Calculated properties

At the r2SCAN+U level, delafossite CuRhO2 (R-3m, #166) shows a density of 7.02 g/cm³ and an energy above competing phases of -50 meV/atom.

At the r2SCAN+rVV10 level, monoclinic lithium bismuth sulfide (LiBi3S5) (C2/m, #12) shows a density of 6.13 g/cm³, an energy above competing phases of -2 meV/atom and a cohesive energy of 3.38 eV/atom.

At the r2SCAN level, full-Heusler Fe2TaGa shows a density of 11.30 g/cm³, an energy above competing phases of 56 meV/atom, a cohesive energy of 5.18 eV/atom and a states at Fermi level of 0.40 per eV per atom.

As measured, Tl2Sn2S3 (monoclinic) has a density of 6.54 g/cm³. According to r2SCAN+rVV10, monoclinic thallium tin sulfide (Tl2Sn2S3) (C2/c, #15) has a density of 6.44 g/cm³, an energy above competing phases of -9 meV/atom and a cohesive energy of 3.47 eV/atom.

According to r2SCAN, OsGe (P213) has a density of 14.81 g/cm³, an energy above competing phases of 170 meV/atom and a cohesive energy of 5.88 eV/atom.

In the lab, C (phase not stated) shows a density of 2.25 g/cm³ and a cohesive energy of 170 kcal/mol (heat of sublimation). At the r2SCAN+rVV10 level, rhombohedral C60 polymer (C) (R-3m) shows a density of 2.02 g/cm³, an energy above competing phases of 436 meV/atom and a cohesive energy of 7.27 eV/atom.

According to r2SCAN, tetragonal Ta4MoMn intermetallic (P4/mmm, #123) has a density of 14.85 g/cm³, an energy above competing phases of 23 meV/atom, a cohesive energy of 6.88 eV/atom and a states at Fermi level of 0.56 per eV per atom.

According to r2SCAN+U, trigonal manganese hafnium selenide (Mn2HfSe6) (P-3m1, #164) has a density of 5.84 g/cm³, an energy above competing phases of 92 meV/atom and a states at Fermi level of 0.24 per eV per atom.

According to r2SCAN, monoclinic lead mercury niobium oxide (Pb3HgNb2O9) (Cm, #8) has a density of 8.55 g/cm³ and a cohesive energy of 5.07 eV/atom.

As measured, Th2S3 (Pnma) has a density of 7.88 g/cm³ (theoretical density). According to r2SCAN+rVV10, Th2S3 (Pnma) has a density of 8.02 g/cm³, an energy above competing phases of 5 meV/atom, a cohesive energy of 6.64 eV/atom and a states at Fermi level of 0.43 per eV per atom.

According to r2SCAN, monoclinic hafnium copper germanide (Hf2CuGe2) (C2/m, #12) has a density of 11.29 g/cm³, an energy above competing phases of 20 meV/atom, a cohesive energy of 5.50 eV/atom and a states at Fermi level of 0.37 per eV per atom.

According to r2SCAN+rVV10, trigonal Cs2RbAs2Cl9 (P-3m1, #164) has a density of 3.36 g/cm³, an energy above competing phases of 3 meV/atom and a cohesive energy of 3.04 eV/atom.

According to r2SCAN, Zr2Ir (Pnma) has a density of 10.10 g/cm³, an energy above competing phases of -24 meV/atom, a cohesive energy of 6.93 eV/atom and a states at Fermi level of 0.77 per eV per atom.

At the r2SCAN level, tetragonal Ba2NiScAsO3 (P4/nmm, #129) shows a density of 5.89 g/cm³, an energy above competing phases of -37 meV/atom, a cohesive energy of 5.57 eV/atom and a states at Fermi level of 0.21 per eV per atom.

At the r2SCAN0 level, triclinic calcium zirconium ruthenium oxide (Ca16Zr15RuO48) (P-1, #2) shows a density of 4.73 g/cm³ and an energy above competing phases of 1 meV/atom.

At the r2SCAN level, tetragonal strontium nickel germanide (SrNiGe3) (I4mm, #107) shows a density of 6.37 g/cm³, an energy above competing phases of -14 meV/atom, a cohesive energy of 4.08 eV/atom and a states at Fermi level of 0.34 per eV per atom.

According to r2SCAN, monoclinic La2Fe2P2N (C2/m, #12) has a density of 6.31 g/cm³, an energy above competing phases of 67 meV/atom, a cohesive energy of 5.22 eV/atom and a states at Fermi level of 0.46 per eV per atom.

According to r2SCAN, tetragonal Ag6SiO4(SeO4) (I41/amd, #141) has a density of 6.55 g/cm³, an energy above competing phases of -6 meV/atom and a cohesive energy of 3.82 eV/atom.

At the r2SCANh level, triclinic yttrium aluminum niobium oxide (Y7AlNb8O32) (P1, #1) shows a density of 5.46 g/cm³ and an energy above competing phases of 41 meV/atom.

At the HSEsol level, cubic Cs16IF15 (Fm-3m, #225) shows a density of 5.18 g/cm³ and an energy above competing phases of 127 meV/atom.

At the r2SCAN level, monoclinic Sc5Ru intermetallic (C2/m, #12) shows a density of 4.06 g/cm³, an energy above competing phases of 33 meV/atom, a cohesive energy of 4.63 eV/atom and a states at Fermi level of 0.77 per eV per atom.

At the r2SCAN level, tetragonal yttrium palladium silicide (YPd2Si2) (I4/mmm, #139) shows a density of 7.01 g/cm³, an energy above competing phases of -70 meV/atom, a cohesive energy of 5.31 eV/atom and a states at Fermi level of 0.42 per eV per atom.

At the r2SCAN+rVV10 level, monoclinic potassium hafnium telluride (K2HfTe3) (P21/m, #11) shows a density of 5.16 g/cm³, an energy above competing phases of -26 meV/atom and a cohesive energy of 3.84 eV/atom.

According to r2SCAN, monoclinic zinc scandium gallium oxide (ZnScGaO4) (P21/m, #11) has a density of 5.08 g/cm³, an energy above competing phases of 31 meV/atom and a cohesive energy of 5.40 eV/atom.